Calculated properties

Within r²SCAN+rVV10, C$_{14}$H$_{20}$N$_2$O in No. 2 is found to have a 2p orbital population per C atom (occupied states) of 2.8, a C 2p-band center vs. VBM (occupied states) of -4.97 eV, a 1s orbital population per H atom (occupied states) of 0.7, a H 1s-band center vs. VBM (occupied states) of -5.39 eV, a 2p orbital population per O atom (occupied states) of 4.6 and an O 2p-band center vs. VBM (occupied states) of -3.53 eV.
zirconium rhodium iridium arsenide (Zr$_2$RhIrAs$_2$) in No. 6 was studied in r2SCAN meta-GGA, where its stiffness matrix element C$_{46}$ equals 10.3 GPa.
BaAg(SO$_4$)$_2$ in No. 12 was studied in r2SCAN meta-GGA, where its stiffness matrix element C$_{44}$ equals 29.9 GPa, its stiffness matrix element C$_{55}$ equals 12.0 GPa, its stiffness matrix element C$_{66}$ equals 6.4 GPa, its stiffness matrix element C$_{15}$ equals 9.0 GPa, its stiffness matrix element C$_{25}$ equals 0.3 GPa and its stiffness matrix element C$_{35}$ equals -1.3 GPa.
RbSc(SO$_4$)$_2$ in No. 164 was studied in r2SCAN meta-GGA, where its conduction-band density-of-states effective mass equals 2.0 m_e, its effective density of states for electrons at T = 300 K equals 7.1e+19 cm^-3, its spacing of the two lowest CBs equals 0.28 eV, its effective hole mass equals 4.4 m_e, its hole DOS effective mass equals 17 m_e and its N$_V$ (300 K) equals 1.8e+21 cm^-3.
ScPt$_2$Sn intermetallic in No. 59 was studied in r2SCAN meta-GGA, where its bare plasma frequency ω$_{pl}$ equals 4.53 eV, its v$_F$,rms equals 5.35 ×10⁵ m/s, its figure of merit ρ$_{0λ}$ equals 13.8 ×10⁻¹⁶ Ω m², its ω$_p$,min equals 3.25 eV, its maximum plasma frequency equals 5.25 eV and its ρ × λ (best axis) equals 11.0 ×10⁻¹⁶ Ω m².
Within r²SCAN+U, NbW$_3$(PO$_4$)$_6$ in No. 1 is found to have a distance to the convex hull of 15 meV per atom and a theoretical density of 4.20 g/cc.
Ca$_2$Al$_3$Si$_3$O$_{13}$ in No. 11 was studied in r²SCAN shifted to the HSE06 gap, where its n (E ∥ b, λ = 589 nm) equals 1.84, its n(589 nm) at 3° from the a axis equals 1.82 and its refractive index (589 nm, nearly ⊥ ab plane) equals 1.97.
Within r²SCAN+rVV10, C$_{14}$H$_{16}$O$_5$ in No. 2 is found to have a m$_e$* of 26.00 m_e.